First-principles data

1. 4H-silicon carbide, defect pair of the H interstitial and P incorporated on the Si sublattice: r2SCAN meta-GGA (2+/0) CTL above the VBM 0.93 eV
2. bixbyite indium oxide (#206), defect pair of Ti incorporated on the In sublattice and C incorporated on the O sublattice: HSE06 hybrid DFT (remark: the host may rearrange around C_O–Ti_In(+5); C_O–Ti_In(+5) may not be converged) (5+/2+) CTL above the VBM 2.01 eV, (5+/2+) CTL below the CBM 0.60 eV
3. ordered GaSb0.5P0.5 (#122), O incorporated on the Sb sublattice: HSE06 hybrid DFT (+/-) CTL above the VBM 0.76 eV, (+/-) CTL below the CBM 0.84 eV
4. delta-germanium disulfide, H interstitial: HSE06 hybrid DFT (+/-) CTL above the VBM 2.33 eV, (+/-) CTL below the CBM 1.02 eV
5. Ruddlesden-Popper Ba2ZrO4 (#139), native Zr interstitial: r²SCAN with HSE06 band edges (remark: further charges may be stable) (4+/3+) CTL above the VBM 3.92 eV, (4+/3+) CTL below the CBM 0.68 eV
6. baddeleyite-type hafnium oxide, defect pair of Sn incorporated on the Hf sublattice and Mg incorporated on the Hf sublattice: HSE06 hybrid DFT (remark: the host may rearrange around Mg_Hf–Sn_Hf(+2); the host may rearrange around Mg_Hf–Sn_Hf(+1); a lower state of Mg_Hf–Sn_Hf(+1) may be missing) (2+/+) CTL above the VBM 0.16 eV, (2+/+) CTL below the CBM 5.53 eV
7. LaMg3Bi3 (#148), vacant Mg site: r²SCAN+rVV10 with HSE06 band edges (0/-) CTL above the VBM 0.01 eV, (0/-) CTL below the CBM 1.03 eV, (-/2-) CTL above the VBM 0.05 eV, (-/2-) CTL below the CBM 1.00 eV
8. silicon (Si), defect pair of the O interstitial and a substitutional Zn atom: HSE06 hybrid DFT (0/-) CTL above the VBM 0.95 eV, (0/-) CTL below the CBM 0.20 eV, (-/2-) CTL above the VBM 0.97 eV, (-/2-) CTL below the CBM 0.18 eV
9. ordered Hf0.5Zr0.5O2 (#7), defect pair of Y incorporated on the Zr sublattice and La incorporated on the Hf sublattice, an ordered alloy: PBE0 (remark: the host may rearrange around La_Hf–Y_Zr(+1)) (+/0) CTL above the VBM 0.95 eV
10. Na5Hf2F13 (C2/m), interstitial H: DD-RSH-CAM (+/-) CTL above the VBM 9.37 eV, (+/-) CTL below the CBM 4.18 eV
11. Cu2CdGeTe3S (#8), Mg incorporated on the Cu sublattice: r²SCAN+rVV10 with HSE06 band edges (+/0) CTL above the VBM 0.74 eV, (+/0) CTL below the CBM 0.02 eV
12. CdI2-type hafnium disulfide, Mo incorporated on the Hf sublattice: r²SCAN+rVV10 with HSE06 band edges (remark: further charges may be stable) (2+/+) CTL above the VBM 0.27 eV, (2+/+) CTL below the CBM 1.59 eV, (+/0) CTL above the VBM 0.45 eV, (+/0) CTL below the CBM 1.41 eV, (0/-) CTL above the VBM 1.29 eV, (0/-) CTL below the CBM 0.57 eV